First-principles data

Substitutional N in diamond-cubic germanium in Fd-3m (doped with 6.25% nitrogen) was studied in WC (remark: doubtful: the moment doesn't fit the electron count, so bands are partly filled on this k-mesh), where its total spin magnetic moment of the cell equals 0.557 μ_B and its maximum site-projected spin moment equals 0.105 μ_B.
ScNbCo₂Sb₂ in R3m was studied in PET-OMat-S (machine-learned potential), where its E_f equals -0.59 eV per atom.
Within PBE0@PBE, the (001) surface of α-cristobalite GeO2 in P41212 (5.4 Å film) is found to have an ionisation energy of 9.90 eV.
ordered Mg₀.₂₅Zn₀.₇₅O in Amm2 was studied in rigid-ion Morse (force field), where its alloy formation enthalpy from the P42/mnm parent compounds ZnO and MgO equals 0.015 meV/atom.
the (100) TiTaS₂ surface in Imm2 (8.2 Å slab) was studied in PBE, where its average nearest-neighbor distance ⟨d_NN⟩ equals 2.454 Å, its film thickness (nucleus to nucleus) equals 6.987 Å and its closest atom–atom distance equals 2.410 Å.
A neutral vacancy on the Cd sublattice (site 2 of 3) in Cd₃Zn₃S₅Se in P3m1 (36 atoms/cell) was studied in PBEsol (remark: doubtful: the moment doesn't fit the electron count, so bands are partly filled on this k-mesh), where its total spin magnetic moment of the cell equals 0.587 μ_B and its maximum site-projected spin moment equals 0.077 μ_B.
A Cd dopant on a Sn site in rock-salt tin monophosphide in Fm-3m (substituted fraction x = 1/16) was studied in PBEsol, where its energy of substitution equals 0.24 eV.
the (10-10) wurtzite aluminum nitride surface in P6₃mc (10.8 Å slab) was studied in PW91, where its electron affinity equals 3.10 eV. Experiment gives AlN (P63mc) an electron affinity of 1.9 eV.
Within PBE, the (100) surface of MgSiO3 in C2/m (15.6 Å film) is found to have an average nearest-neighbor distance ⟨d_NN⟩ of 1.786 Å, a film thickness (nucleus to nucleus) of 14.51 Å and a closest atom–atom distance of 1.629 Å.
the (010) VSn₂ surface in Fddd (7.1 Å slab) was studied in PBEsol, where its calculated bandgap energy equals 0.00 eV.
Within PBE+D3, In₃Te₄ in Fd-3m is found to have an average DOS within approximately ±0.4 eV of the Fermi level of 0.337 states/eV per atom.
Within PBE+D3(BJ), TaWS₄ in Cm is found to have an E_f of -1.05 eV per atom.
the (110) ordered Mg₀.₆Zn₀.₄O surface in I4/mmm (4.2 Å slab) was studied in WC, where its calculated lowest direct band-gap energy E_dir equals 2.561 eV.
Within PBE, ordered Mg₀.₂₅Cd₀.₂₅Zn₀.₅S in P3m1 is found to have a calculated lowest direct band-gap energy E_dir of 2.110 eV.
A neutral vacancy on the Th sublattice in ThRu₃B₂ in P6/mmm (36 atoms/cell) was studied in r2SCAN, where its average DOS within approximately ±0.4 eV of the Fermi level equals 0.626 states/eV per atom.
The (11-20) surface of GeSi3 in R3m (5.9 Å film, hydrogen-capped) was studied in PBE, where its ionisation energy equals 4.82 eV.